{"compound": "diamond cubic Si", "space_group": "Fd-3m", "system": "In on Si's site next to N on Si's site, charge 0, C3v symmetry, atom: the defect's N, with 3 Si and 1 In as neighbours", "method": "DFT-r2SCAN", "Einstein frequency along the stiffest axis (all other atoms fixed) [cm^-1]": 512, "single-atom vibrational frequency along the axis of intermediate stiffness with all other atoms frozen [cm^-1]": 507, "Einstein wavenumber along the softest principal axis (all other atoms fixed) [cm^-1]": 373}